DFT results

DFT-r2SCAN predicts that MgIn4Sn5 (P4/mmm) has a ⟨V_Bader⟩(Mg) of 8.4 Å³, a ⟨V_Bader⟩(In) of 25.6 Å³ and a ⟨V_Bader⟩(Sn) of 30.4 Å³.
DFT-r2SCAN predicts that intermetallic Cu5Zn (P-62m, no. 189) has a ⟨V_Bader⟩(Cu) of 11.8 Å³ and a ⟨V_Bader⟩(Zn) of 11.6 Å³.
DFT-r2SCAN predicts that La3CuGa (P21/m) has a ⟨V_Bader⟩(La) of 28.9 Å³, a ⟨V_Bader⟩(Cu) of 25.0 Å³ and a ⟨V_Bader⟩(Ga) of 29.2 Å³.
DFT-r2SCAN gives MgZr3N (magnesium zirconium nitride) (Pmmm, no. 47) a ⟨V_Bader⟩(Mg) of 9.9 Å³, a ⟨V_Bader⟩(Zr) of 23.9 Å³ and a ⟨V_Bader⟩(N) of 14.1 Å³.
DFT-r2SCAN gives intermetallic Sc11Ni4Cu9 (Cmmm, no. 65) a ⟨V_Bader⟩(Sc) of 11.4 Å³, a ⟨V_Bader⟩(Ni) of 18.7 Å³ and a ⟨V_Bader⟩(Cu) of 21.1 Å³.
r2SCAN+rVV10 predicts that Cs2IrOCl5 (Cmcm, no. 63) has a ⟨V_Bader⟩(Cs) of 35.3 Å³, a ⟨V_Bader⟩(Ir) of 13.5 Å³, a ⟨V_Bader⟩(O) of 17.6 Å³ and a ⟨V_Bader⟩(Cl) of 28.9 Å³.
DFT-r2SCAN gives Ba4PdRe2O12 (barium palladium rhenium oxide) (C2/m, no. 12) a ⟨V_Bader⟩(Ba) of 22.2 Å³, a ⟨V_Bader⟩(Pd) of 15.1 Å³, a ⟨V_Bader⟩(Re) of 8.6 Å³ and a ⟨V_Bader⟩(O) of 12.8 Å³.
r2SCAN+rVV10 predicts that Sn4I7Br (P3m1) has a ⟨V_Bader⟩(Sn) of 25.0 Å³, a ⟨V_Bader⟩(I) of 47.9 Å³ and a ⟨V_Bader⟩(Br) of 39.2 Å³.
DFT-r2SCAN gives RhPtAu2 (P4mm) a ⟨V_Bader⟩(Rh) of 14.1 Å³, a ⟨V_Bader⟩(Pt) of 16.2 Å³ and a ⟨V_Bader⟩(Au) of 17.0 Å³.
r2SCAN+U+rVV10 predicts that Tl2Mn2Br7 (thallium manganese bromide) (P-1, no. 2) has a ⟨V_Bader⟩(Tl) of 29.8 Å³, a ⟨V_Bader⟩(Mn) of 12.9 Å³ and a ⟨V_Bader⟩(Br) of 35.8 Å³.
r2SCAN+rVV10 predicts that C5H5CuN4 (Pca21, no. 29) has a ⟨V_Bader⟩(Cu) of 13.0 Å³, a ⟨V_Bader⟩(C) of 10.1 Å³, a ⟨V_Bader⟩(N) of 15.8 Å³ and a ⟨V_Bader⟩(H) of 4.9 Å³.
DFT-r2SCAN predicts that NaLiCu2Cl4 (sodium lithium copper chloride) (I-42m, no. 121) has a ⟨V_Bader⟩(Na) of 9.9 Å³, a ⟨V_Bader⟩(Li) of 3.6 Å³, a ⟨V_Bader⟩(Cu) of 15.8 Å³ and a ⟨V_Bader⟩(Cl) of 31.7 Å³.